{"compound": "amorphous In-Ga-Zn oxide (In:Ga:Zn = 1:4:1)", "system": "O atom (neighbours Ga at 1.84 Å (which has 4 O), Ga at 1.86 Å (4 O), Ga at 2.05 Å (5 O), In at 2.50 Å (7 O)), defect-free, quenched sample 5", "method": "r²SCAN ΔSCF", "remark": "not checked against measurements; a learned potential made the glass", "core-level O 1s binding-energy shift (relative to its element's mean in the defect-free film) [eV]": 0.56}
{"compound": "(001)Si/Al2O3 structure", "system": "O atom (bonded to 3 Al at 1.79 to 1.98 Å; 2.0 Å from the defect's centre; 2.5 Å into the amorphous Al2O3 from the interface) at an O vacancy (charge +2; 3.8 Å into the amorphous Al2O3 from the interface) in a stack", "method": "PBEsol ΔSCF on HSE06 geometries", "remark": "atoms' shifts narrowly missed their lab check; one small model of the interface; includes a wider rearrangement of the stack; an unsure alignment; a final state kept from drawing electrons into an empty level", "core-level O 1s binding-energy shift (relative to the mean line inside the amorphous Al2O3 without the defect) [eV]": 0.44, "initial-state part of the O 1s shift (relative to the mean line inside the amorphous Al2O3 without the defect) [eV]": 0.82, "final-state (screening) part of the O 1s shift (relative to the mean line inside the amorphous Al2O3 without the defect) [eV]": -0.38}
{"compound": "α-cristobalite SiO2(101) surface with 4.9 single silanol groups per nm²", "system": "O atom (in CH3O3Zn; bonded to C, O and Zn) of the adsorbed product of the step O-ZnMe* + O3 → O-Zn(OOOMe)* (earlier: ZnMe2 binds at O-H and loses Me as CH4), surface concentration Γ = 0.61 nm⁻²", "method": "HSE06 ΔSCF on r²SCAN+rVV10 geometries", "remark": "not checked against measurements; the product may have lower forms; less sure, as electrons probably drifted into a level that the hole pulls down", "core-level O 1s binding-energy shift (relative to O bonded to O in gaseous O3) [eV]": -1.86}
{"compound": "orthorhombic Hf0.5Zr0.5O2 between W(001) electrodes with 6.0 more O per nm²", "system": "O atom (bonded to 1 W at 1.94 Å and 2 Zr at 2.13 to 2.18 Å; 3.2 Å from the defect's centre; 2.0 Å into the orthorhombic Hf0.5Zr0.5O2 from the electrode's outer plane that the polarization points towards) at interstitial N (in the electrode's outer plane that the polarization points towards) in a stack", "method": "PBEsol ΔSCF on r²SCAN geometries", "remark": "atoms' shifts narrowly missed their lab check; one small model of the interface; the stack has a lower, rebuilt form; atoms move off their sites", "core-level O 1s binding-energy shift (relative to the same atom without the defect) [eV]": 0.20, "initial-state part of the O 1s shift (relative to the same atom without the defect) [eV]": 0.21, "final-state (screening) part of the O 1s shift (relative to the same atom without the defect) [eV]": -0.01}
{"compound": "amorphous ZrO2 on amorphous Al2O3", "system": "O atom (bonded to 3 Al at 1.78 to 1.84 Å; 3.4 Å from the defect's centre; 4.6 Å into the amorphous Al2O3 from the other interface) at an O vacancy (charge +2; 5.2 Å into the amorphous Al2O3 from the interface) in a stack", "method": "HSE06 ΔSCF", "remark": "atoms' shifts narrowly missed their lab check; one small model of the interface; includes a wider rearrangement of the stack", "core-level O 1s binding-energy shift (relative to the same atom without the defect) [eV]": 1.76}
{"compound": "GaN(0001) with NH3 adsorbed on a quarter of the first-layer Ga atoms and NH2 on all the others", "system": "O atom (in C5HF6O2, which has no bond to the surface; bonded to C; accepting an H bond from N; one of 2 alike) of reacted hexafluoroacetylacetone (enol) (split into C5HF6O2 (with no bond to the surface) and H (on N)), surface concentration Γ = 0.95 nm⁻²", "method": "r²SCAN ΔSCF on r²SCAN+rVV10 geometries", "remark": "not checked against measurements; the slab has an unscreened polarization field; other products may be lower", "core-level O 1s binding-energy shift (relative to O bonded to C in gaseous Hhfac) [eV]": -3.66, "initial-state part of the O 1s shift (relative to O bonded to C in gaseous Hhfac) [eV]": -2.39, "final-state (screening) part of the O 1s shift (relative to O bonded to C in gaseous Hhfac) [eV]": -1.27}
{"compound": "HfO2 on GaN(0001)", "system": "O atom (bonded to 1 N at 1.48 Å and 2 Hf at 2.35 to 2.40 Å; 1.5 Å from the defect's centre; 0.4 Å into the amorphous HfO2 from the interface at the N face (000-1) of GaN) at an N dangling bond (backed by three Ga) (charge +1; 0.9 Å into the GaN from the interface at the N face (000-1) of GaN) in a stack", "method": "HSE06 ΔSCF", "remark": "atoms' shifts narrowly missed their lab check; one small model of the interface; the defect has rebonded away from its first site", "core-level O 1s binding-energy shift (relative to the same atom without the defect) [eV]": 1.61}
{"compound": "a-HfO2/a-InGaZn4O7 stack", "system": "O atom (bonded to 3 Zn at 1.98 to 2.01 Å and 1 In at 2.22 Å; 3.4 Å from the defect's centre; 3.3 Å into the amorphous InGaZn4O7 from the interface) at an O vacancy with added N (charge -1; 0.9 Å into the amorphous InGaZn4O7 from the interface) in a stack", "method": "HSE06 ΔSCF", "remark": "atoms' shifts narrowly missed their lab check; one small model of the interface", "core-level O 1s binding-energy shift (relative to the mean line inside the amorphous InGaZn4O7 without the defect) [eV]": -0.27}
{"compound": "non-crystalline In-Ga oxide of metal composition In:Ga = 1:2", "system": "O atom (neighbours Ga at 1.87 Å (which has 5 O), Ga at 2.10 Å (5 O), In at 2.14 Å (6 O), In at 2.26 Å (5 O); 2.49 Å from the defect) at an O vacancy with one H 2.3 Å away (charge -1; as H on metal; the missing O was bonded to 1 In and 3 Ga; the metals nearest to the vacant site are Ga at 1.6 Å, Ga at 1.7 Å, Ga at 2.3 Å, In at 2.7 Å and Ga at 3.3 Å)", "method": "HSE06 ΔSCF on r²SCAN geometries", "remark": "not checked against measurements; a learned potential made the glass; metals trap two of the electrons, and in HSE06 such forms are almost never as stable as charge +1; without the cell's charged background, about 0.2 eV higher per unit of positive charge", "core-level O 1s binding-energy shift (relative to its element's mean in the defect-free film) [eV]": -0.98}
{"compound": "a-In–Ga–Zn–O with cation ratio In:Ga:Zn = 5:1:3", "system": "O atom (neighbours Ga at 1.83 Å (which has 4 O), In at 2.07 Å (6 O), In at 2.17 Å (4 O), In at 2.37 Å (6 O); 3.84 Å from the defect) at an O vacancy holding one H (charge -1; as H on metal; the missing O was bonded to 2 In and 2 Zn; nearest metals Zn at 1.7 Å, Zn at 2.0 Å, In at 2.3 Å, In at 2.4 Å and Ga at 3.5 Å)", "method": "LAK ΔSCF on r²SCAN geometries", "remark": "not checked against measurements; a learned potential made the glass; it may ionize in a larger cell; metals trap two of the electrons, and in HSE06 such forms are almost never as stable as charge +1; without the cell's charged background, about 0.2 eV higher per unit of positive charge", "core-level O 1s binding-energy shift (relative to its element's mean in the defect-free film) [eV]": 0.00}
{"compound": "ordered Hf0.5Zr0.5O2", "space_group": "Pc, #7", "system": "(N_O–Ta_Hf) defect complex, polar orthorhombic phase, Hf and Zr in alternate (001) planes, charge -2, on the O site with 2 Hf at 2.13 to 2.25 Å and 2 Zr at 2.13 to 2.26 Å, atom: O with 1 Hf at 2.04 Å, 1 Ta at 2.12 Å, 2 Zr at 2.16 to 2.62 Å, 2 O at 2.49 to 2.56 Å and 1 N at 2.63 Å, 2.1 Å from the defect", "method": "PBEsol ΔSCF on r²SCAN geometries", "remark": "such values missed their lab check", "core-level O 1s binding-energy shift (relative to the same site in the perfect crystal) [eV]": -0.11, "core-level O 1s binding-energy shift (relative to the mean over O's sites in the perfect crystal) [eV]": -0.34}
{"compound": "a-In–Ga–Zn–O with cation ratio In:Ga:Zn = 3:1:1", "system": "O atom (neighbours Ga at 1.91 Å (which has 4 O), Zn at 2.05 Å (4 O), In at 2.27 Å (5 O), In at 2.32 Å (5 O); 2.73 Å from the defect) at an O vacancy (charge 0; the missing O was bonded to 3 In; nearest metals In at 1.7 Å, In at 1.9 Å, In at 2.0 Å, In at 3.6 Å and Zn at 3.7 Å)", "method": "LAK ΔSCF on r²SCAN geometries", "remark": "not checked against measurements; a learned potential made the glass", "core-level O 1s binding-energy shift (relative to its element's mean in the defect-free film) [eV]": 0.19}
{"compound": "clean (001)-oriented C54 TiSi2 surface", "system": "O atom (bonded to C and Ti, and to Ti of the surface; one of 2 alike) of intact adsorbed Ti(OiPr)4, surface concentration Γ = 0.64 nm⁻²", "method": "RPBE ΔSCF on r²SCAN+rVV10 geometries", "remark": "not checked against measurements; the thin slab distorts; the surface is metastable, as it has a lower form", "core-level O 1s binding-energy shift (relative to O bonded to C and Ti in gaseous Ti(OiPr)4, after adding the adsorbate-free surface's work function) [eV]": -1.26}
{"compound": "a-HfO2/a-Al2O3 stack", "system": "O atom (bonded to 4 Hf at 2.13 to 2.30 Å; 3.4 Å from the defect's centre; 1.4 Å into the amorphous HfO2 from the interface) at interstitial H (charge +1; 1.9 Å into the amorphous HfO2 from the interface) in a stack", "method": "HSE06 ΔSCF", "remark": "atoms' shifts narrowly missed their lab check; one small model of the interface; includes a wider rearrangement of the stack", "core-level O 1s binding-energy shift (relative to the same atom without the defect) [eV]": 0.39}
{"compound": "o-phase Hf0.5Zr0.5O2 MIM stack (TiN(111) electrodes, O excess of 5.6 atoms nm⁻²)", "system": "O atom (bonded to 2 Ti at 2.22 to 2.26 Å, 2 Hf at 2.26 Å and 1 La at 2.44 Å; bonded to the added La; 1.6 Å into the orthorhombic Hf0.5Zr0.5O2 from the electrode's outer plane that the polarization points towards) at La on Ti's site (0.3 Å outside the electrode's outer plane that the polarization points towards) in a stack", "method": "PBEsol ΔSCF on r²SCAN geometries", "remark": "atoms' shifts narrowly missed their lab check; one small model of the interface; the oxide has a head-to-head domain wall", "core-level O 1s binding-energy shift (relative to the same atom without the defect) [eV]": -0.42, "initial-state part of the O 1s shift (relative to the same atom without the defect) [eV]": -0.31, "final-state (screening) part of the O 1s shift (relative to the same atom without the defect) [eV]": -0.11}
{"compound": "(110)Si/SiO2 structure", "system": "added O atom (bonded to 2 Si at 1.61 to 1.62 Å with an angle of 162°; 2.0 Å into the Si from the interface) at interstitial O (charge 0; 2.0 Å into the Si from the interface) in a stack", "method": "HSE06 ΔSCF", "remark": "atoms' shifts narrowly missed their lab check; one small model of the interface; includes this model's interface dipole", "core-level O 1s binding-energy shift (relative to the mean line inside the amorphous SiO2 without the defect) [eV]": -1.38}